CdCoO2 (space group #129); HSE06 (remark: not the ground state; doubtful: it includes the strain energy of another functional's geometry); energy of formation -0.99 eV/atom